First-principles data

gaseous Rh(NMe2), name: (dimethylamido)rhodium / ωB97M-V//ωB97X-D3(BJ) (remark: not checked against measurements) / vertical ionization energy: 6.82 eV
interstitial O in amorphous In-Ga-Zn oxide (In:Ga:Zn = 3:1:2), at a site where it rests at charge 0 as a peroxide ion, with O bonded to Ga at 1.95 Å, Zn at 2.38 Å, and O bonded to Zn at 1.98 Å, In at 2.40 Å, In at 2.50 Å, Fermi level at the conduction band minimum, against ½O2 / HSE06 (relaxed in HSE06) (remark: a learned potential made the glass; not checked against measurements, and a related check on crystals missed; one site in one model; includes a lasting rearrangement of the glass) / formation energy (charge -1): 0.27 eV / formation energy (charge -2): -0.83 eV
hydroxylated MgO(111), with 13.1 bridging OH per nm², surface Mg atom (bonded to 6 O; 1.1 Å below the surface's top heavy atom; one of 12 alike) / HSE06 ΔSCF on r²SCAN+rVV10 geometries (remark: its calibration, in a metal, may not carry over) / core-level Mg 2p3/2 binding energy (from the vacuum level, calibrated to one measured line): 51.70 eV
an isolated pair of neutral Sc and Pb atoms, lowest electronic state found, spin-unrestricted / scalar-relativistic r²SCAN (remark: spin-contaminated, so the true ground state's may differ) / net number of unpaired spins (2.4 Å apart): 1 / net number of unpaired spins (2.6 Å apart): 1
interstitial H in amorphous InGaZnO4 (cooled at 3 K/ps), mean over 5 sites with 1 In + 1 Zn around the site, Fermi level at the conduction band minimum, against ½H2 / HSE06 (remark: a learned potential made the glass; not checked against measurements) / formation energy (charge -1, counting only the hydride at -1): 1.14 eV
[Rh(OH)3(H2O)3](aq), S = 0 state in an octahedral environment / ωB97M-V/SMD//B3LYP-D4 with no outer waters / HOMO energy: -9.206 eV / LUMO energy (may be a diffuse state): 0.595 eV / continuum solvation energy: -172.8 kJ/mol / dipole moment: 8.58 D
the first transition state in the aqueous cleavage of the Si-O bond of Si(OSiH3)3-OSiH3 (a cluster model of SiO2) by F⁻, 3 further explicit waters, etchant at 1 mol/L, associative path; at this point: Si-F forms / B3LYP-D4/C-PCM / Si-O distance (bond to the leaving group): 1.652 Å / magnitude of the imaginary frequency: 77 cm-1 / Si-F distance (forming bond): 2.271 Å / angle between the forming bond and the bond to the leaving group: 178 degrees
SiHMe3 adsorbed on hydroxylated monoclinic ZrO2(-111), with 4.5 bridging OH per nm², 0.75 intact molecules per nm² / r²SCAN+rVV10 / net Bader charge on the adsorbate: 0.03 e / vacuum level shift on adsorption: -0.32 eV
bare TiN(100) surface, reaction AlHMe2 → AlMe2* + H* (AlHMe2 = hydridodimethylaluminium), 1.16 nm² surface unit cell / r²SCAN+rVV10 / Al-H distance at the transition state (a bond that the reaction breaks): 3.35 Å / lower bound on the transition state's imaginary frequency: 449 cm-1
cubic cobalt metal (space group #225), substitutional In atom / PBEsol (remark: the same calculation in RPBE missed its lab check) / relaxation volume: 8.2 Å³ / slope of the formation energy with tensile biaxial strain in the (111) plane: -179 meV/% / slope of the formation energy with tensile strain under uniaxial stress along [100]: -33 meV/%
wurtzite AlN with In on 25% of the cation sites, with the dopants confined to every second basal plane, stress-free, Al36In12N48 cell / r²SCAN+rVV10 / mean Born effective charge of Al (perpendicular to c): 2.56 e / mean Born effective charge of Al (along c): 2.73 e / mean Born effective charge of In (perpendicular to c): 2.67 e / mean Born effective charge of In (along c): 2.76 e / mean Born effective charge of N (perpendicular to c): -2.59 e / mean Born effective charge of N (along c): -2.74 e
pristine Ru(0001), reaction Ru(tmm)(CO)3 → Ru(tmm)(CO)2* + CO* (Ru(tmm)(CO)3 = tricarbonyl(trimethylenemethane)ruthenium) at a full inhibitor layer of benzenethiol (bound by PhSH → C6H5* + S* + ½ H2; 1.9 per nm²), 1.57 nm² surface unit cell / r²SCAN+rVV10 (remark: not checked against measurements; the inhibitors move aside, over an unknown barrier) / reaction energy (from the separated reactants to the adsorbed products): -1.25 eV
gas-phase reaction Mo(NMe2)6 + H2O → Mo(NMe2)5(OH) + HNMe2 / ωB97M-V//PBE0-D3(BJ) (remark: not checked against measurements; the barrier from the reactants' complex may be much higher) / activation enthalpy at 298 K (one step, from separated reactants): 188.2 kJ/mol / Gibbs energy of activation at 298 K and 1 bar (one step, from separated reactants): 235 kJ/mol / Gibbs energy of activation at 500 K and 1 bar (one step, from separated reactants): 268 kJ/mol / Gibbs energy of activation at 700 K and 1 bar (one step, from separated reactants): 299 kJ/mol
2H-aluminium nitride, N antisite on the Al site, charge -1, spin 1/2, about Cs symmetry, nucleus: N with 2 N at 1.45 Å, part of the defect and with the most spin / HSE06 / principal ¹⁴N hyperfine value (smallest in size): 16.9 MHz / principal ¹⁴N hyperfine value (middle in size): 17.7 MHz / principal ¹⁴N hyperfine value (largest in size): 130 MHz / core-polarization part of the isotropic ¹⁴N hyperfine coupling: -36.9 MHz
O-deficient, Ca-doped monoclinic Hf0.5Zr0.5O2 (P21/c), 3.12% of cation sites holding Ca and 1.56% of O sites empty for charge neutrality, Zr16Hf15CaO63 SQS supercell, one configuration, matched to the polar phase's (111) plane at -1% biaxial strain, own lowest-energy orientation / r2SCAN (remark: not checked against measurements; the monoclinic phase is strongly distorted) / energy relative to the polar Pca21 film: 17.6 meV per formula unit
wet-etch step in which aqueous F⁻ breaks the Si-Ge bond of the SiGe cluster model Si(GeH3)3-GeH3, explicit solvation by 3 further H2O, 1 mol dm⁻³ etchant, by an associative mechanism / r²SCAN-D4/SMD//B3LYP-D4 (remark: this method missed its lab check; no saddle was found, so a constrained structure stands in for it) / Gibbs energy of the second transition state relative to the separated reactants (Si-Ge breaks, 25 °C): 101.1 kJ/mol